Simulation summary

| crystal | space group | system | theory | remark | result |
|---|---|---|---|---|---|
| c-ZrO2 (111) slab in vacuum (Fm-3m, 3 cation layers) | - | both faces clean, not allowed to lower its symmetry | PBEsol on r2SCAN+rVV10 geometries | not checked against measurements; keeps its phase only while its symmetry is held | γ_surf (mean of both faces) 1.03 J/m^2; excess energy over the monoclinic bulk crystal (space group P21/c) 622.2 meV per cation; size of the vacuum-level shift from one face to the other 0.00 eV |
| unsupported 6-cation-layer HfO2 (010) slab cleaved from the monoclinic P21/c phase | - | replacement of 3 O by 2 N at an areal density of 1 per 26 Å² on each face | PBEsol on r2SCAN+rVV10 geometries | not checked against measurements | γ_surf (mean of both faces, relative to the crystal and free NH3 and H2O at 0 K) 4.87 J/m^2; formation energy relative to bulk monoclinic P21/c and gas-phase NH3 and H2O at 0 K 1334.2 meV per cation; ΔE_rxn for the bare film reacting with NH3 to release H2O, per 3 O exchanged for 2 N (negative = exothermic) 5.574 eV; size of the vacuum-level shift from one face to the other 0.00 eV |
| a free-standing (11-20) film of 5 cation layers cut from wurtzite (P63mc) ZnO | - | bare | PBEsol on r2SCAN+rVV10 geometries | not checked against measurements | γ_surf (mean of both faces) 1.05 J/m^2; energy relative to bulk wurtzite (P63mc) 382.3 meV per cation; size of the vacuum-level shift from one face to the other 0.00 eV |
| unsupported 8-cation-layer Hf0.5Zr0.5O2 (011) slab cleaved from the monoclinic P21/c phase | - | Hf/Zr alternating plane by plane, after adsorption of 3 H2O per side per 38 Å² cell | PBEsol on r2SCAN+rVV10 geometries | the same calculation in r2SCAN+rVV10 missed its lab check | γ_surf (mean of both faces, relative to the crystal and free H2O at 0 K) -0.26 J/m^2; total-energy change on adsorption per H2O added to the pristine slab (negative if stabilizing) -1.422 eV |
| ScSi | Cmcm | (111) surface, outer planes as cut: Sc/Si/Si/Sc at depths of 0.0/0.1/1.9/2.0 Å, axes: 4.0 × 9.9 × 3.7 Å | RPBE//rev-vdW-DF2 | not checked against measurements | γ_surf 1.67 J/m^2 |
| isolated Al2O3(100) slab of 6 cation layers built from the θ phase (C2/m) | - | +2% biaxially strained bare slab, indexed to a 11.8 × 2.9 × 5.6 Å cell | r2SCAN on r2SCAN+rVV10 geometries | not checked against measurements | γ_surf (mean of both faces, relative to the equally strained crystal) 0.89 J/m^2; energy relative to the bulk α (corundum, R-3c) phase without strain 227.6 meV per cation; energy of the equally strained crystal that it was cut from relative to the bulk α (corundum, R-3c) phase without strain 71.1 meV per cation; size of the vacuum-level shift from one face to the other 0.00 eV |